First-principles data

| crystal | symmetry | case | theory | remark | result |
|---|---|---|---|---|---|
| clean Co(0001) | - | MoO2Cl2 adsorbed on a full inhibitor layer of acetylacetone (enol) (bound by Hacac → C5H7O2* + ½ H2; 2.7 per nm²), in-plane cell area 1.47 nm² | r2SCAN+rVV10 | the adsorbed precursor is ionized, so this holds only at about one per cell | shortest distance from the molecule's Mo to an inhibitor's H 3.10 angstrom; z(Mo, precursor) − z(top heavy atom, undisturbed layer) 2.6 angstrom; net QTAIM (Bader) charge of the adsorbed species -0.46 e |
| α-cristobalite SiO₂(101) surface with 4.9 single silanol groups per nm² | - | band of the antisymmetric C-H stretch of CH3 bonded to N (the lower in wavenumber of 2 such; 5 modes per cell) at the reacting site before the step O-Hf(C5H5)(NMe2)2* → O-HfH(C5H5)(NMe2)* + MeN=CH2 (earlier: HfCp(NMe2)3 binds at O-H and loses NMe2 as HNMe2), 1.6 nm² per periodic cell | rev-vdW-DF2 | - | ⟨d⟩ of the stretching bonds 1.108 angstrom |
| F on O's site in amorphous In-Ga oxide (In:Ga = 1:5) | - | at an O site originally bonded to Ga at 1.89 Å, Ga at 1.93 Å, Ga at 2.06 Å, Ga at 2.28 Å, Fermi level at the conduction band minimum, against ½F2 and ½O2 | r²SCAN | a learned potential made the glass; not checked against measurements; one site in one model; includes a lasting rearrangement of the glass | formation energy in charge state +1 -1.19 eV |
| the gas-phase reaction TaCl4(OiPr) → TaHCl4 + Me2CO | - | - | transition-state theory on ωB97M(2)//PBE0-D3(BJ) | not checked against measurements; the saddle lies below the separated products; a structure keeps a stray imaginary mode | log10 of the first-order rate coefficient at the high-pressure limit, in s⁻¹, at 200 °C -5.4; log10 of the first-order rate coefficient at the high-pressure limit, in s⁻¹, at 300 °C -2.2; log10 of the first-order rate coefficient at the high-pressure limit, in s⁻¹, at 400 °C 0.1 |
| the reaction cyclo[CH(SiCl2)CHCHCHCH]* → cyclo[CH(SiCl)CHCHCHCH]* + Cl* on Co/Si-terminated CoSi2(110) | - | - | harmonic transition-state theory on r2SCAN+rVV10//rev-vdW-DF2 | the same calculation in rev-vdW-DF2 missed its lab check on barriers | log10 of the rate constant of the forward reaction in s⁻¹ at 200 °C 8.8; log10 of the rate constant of the forward reaction in s⁻¹ at 300 °C 9.7; log10 of the rate constant of the forward reaction in s⁻¹ at 400 °C 10.2; base-10 logarithm of the per-site reverse rate constant in s⁻¹ at 300 °C and unit coverages 11.0 |
| loss of the cyclic CH₂CH₂CHCHCH₂CHCHCH ligand from adsorbed Cu(cyclo-CH₂CH₂CHCHCH₂CHCHCH) to the Cu(111) surface, leaving Cu* | - | - | RPBE//rev-vdW-DF2 | DFT didn't follow the whole path | ETS − EIS, with the adsorbed reactant as initial state 1.41 eV |
| O interstitial in an amorphous In-Ga mixed oxide (In:Ga = 2:1 by moles of metal) | - | at a site where it rests at charge 0 as a peroxide ion, with O bonded to In at 2.18 Å, In at 2.23 Å, In at 2.26 Å, and O bonded to In at 2.17 Å, In at 2.43 Å, In at 2.56 Å, Fermi level at the conduction band minimum, against ½O2 | HSE06 (relaxed in HSE06) | a learned potential made the glass; not checked against measurements, and a related check on crystals missed; one site in one model | formation energy in charge state 0 1.14 eV; formation energy in charge state -1 0.78 eV; formation energy in charge state -2 -0.47 eV |
| monoclinic arsenic triselenide | - | antimony replacing selenium, 4e site, 2-fold As coordination, ⟨d⟩ = 2.45 Å | DD-RSH-CAM | a further charge may be stable; this method missed its lab check | lowest stable charge state -1 e |
| a Ga dangling bond (backed by three N) near the interface of Si3N4 on the polar faces of Al0.25Ga0.75N | - | 0.6 Å into the Al0.25Ga0.75N from interface 1, the metal face, (0001), of Al0.25Ga0.75N against Si3N4, total charge 0, reaction: among the atoms of Ga• + HF, a step that breaks Al-H and N-H and forms H-H | HISS | one path at one site in one model; a carrier stays in the bands, so the reacting atoms have another charge; not checked against measurements | total-energy change from separated reactants to separated products -0.38 eV |
| Heusler InNi₂Mg | - | J ∥ [11̄0] on (110), single crystal, Fuchs-Sondheimer-type diffuse surfaces with p = 0 | r2SCAN + a Boltzmann size-effect model | not checked against measurements; its bulk resistivity comes from a calculation that missed its lab check | square-wire resistivity at 295 K and 5 nm linewidth 24.0 μΩ·cm; square-wire resistivity at 295 K and 10 nm linewidth 15.3 μΩ·cm; square-wire resistivity at 295 K and 20 nm linewidth 10.8 μΩ·cm |
| bare buckled-dimer Ge(100), p(2×2) cell, following fluorine adsorption to 15.6 × 10¹⁴ cm⁻² | - | reaction F(g) → F(surface), 1.28 nm² slab cell | RPBE//r2SCAN+rVV10 | r2SCAN+rVV10 missed its lab check on metals; a rebuilt layer, which a real surface needn't reach | coverage-averaged reaction energy, 0 → this coverage -4.01 eV |
| the aqueous cleavage of the Ge-Si bond of Ge(OH)2F-SiH3 (a cluster model of SiGe) by F⁻ | - | 3 further explicit waters, etchant at 1 mol/L, associative path | PBE0-D3(BJ)/SMD//B3LYP-D4 | this method missed its lab check; in ωB97M-V/SMD it lies below a neighboring minimum, so is no barrier from that side | Gibbs free energy of the first transition state (Ge-F bond formation) relative to the separated reactants at 25 °C 14.3 kJ mol⁻¹; relative Gibbs energy of the third transition state (hydrogen transfer, 25 °C, separated reactants = 0) 141.6 kJ mol⁻¹ |
| an 8-layer stack of H-MoTe2 in AbA BcB CaC AbA BcB CaC AbA BcB stacking | - | sites lettered from the bottom, anions in capitals | LDA | not checked against measurements | atom-averaged electrostatic potential of layer 2 minus that of layer 1 (counting from the bottom) -54.8 mV; atom-averaged electrostatic potential of layer 3 minus that of layer 2 (counting from the bottom) -69.9 mV; atom-averaged electrostatic potential of layer 4 minus that of layer 3 (counting from the bottom) -70.0 mV; atom-averaged electrostatic potential of layer 5 minus that of layer 4 (counting from the bottom) -70.0 mV; atom-averaged electrostatic potential of layer 6 minus that of layer 5 (counting from the bottom) -70.0 mV; atom-averaged electrostatic potential of layer 7 minus that of layer 6 (counting from the bottom) -70.0 mV |
| HfSiO4 | I41/amd | vacancy of O, charge 0, atom: Hf with 7 O at 2.10 to 2.25 Å, 2.1 Å from the defect | r2SCAN ΔSCF | such values missed their lab check, which had only other elements; the frozen core may make Hf's shifts 10 to 20% too large | Hf 4f binding energy shift with respect to the pristine bulk -0.08 eV; initial-state contribution to the Hf 4f core-level shift relative to the perfect crystal 0.19 eV; final-state term of the Hf 4f CLS (referenced to the defect-free bulk) -0.27 eV |
| ZrO₂ (polar orthorhombic Pca2₁) doped with Sr on 6.25% of the cation sublattice and charge-balanced by vacancies on 3.12% of O sites | - | (001) layer biaxially strained by 0%, one Zr₃₀Sr₂O₆₂ quasirandom cell, no configurational averaging | GGA-PBEsol | not checked against measurements | a lattice parameter 5.279 angstrom; lattice constant b 5.056 angstrom; c-axis length 5.122 angstrom |
| the reaction Ru(cymene)(tmm)* → Ru(cyclo[C(CH(CH3)2)CHCHC(CH2)CHCH])(tmm)* + H* on Ru(0001) precovered with 10.1 H per nm² | - | 1.59 nm² cell, cymene: p-cymene, tmm: trimethylenemethane | rev-vdW-DF2 | this method missed its lab check on clean surfaces' barriers; the search may have missed a lower arrangement of the layer; any barrier to entering the layer is left out | apparent activation barrier, referenced to the gas-phase reactant -1.05 eV |